Calculated properties

We ran r2SCAN+rVV10 shifted to the HSE06 gap on C6H6AgNO2 (P21/c) and found that its zero-frequency electronic refractive index is 1.82, its high-frequency relative permittivity is 3.31, its index of refraction at 589 nm is 1.87, its optical anisotropy Δn in the long-wavelength limit is 0.358, its optical anisotropy Δn (589 nm) is 0.394 and its ν_d is 23.

We ran r2SCAN+U+rVV10 on monoclinic PbMnCl5 (C2/c, monoclinic) and found that its mean energy of the filled chlorine 3p states measured from the valence band edge is -1.94 eV.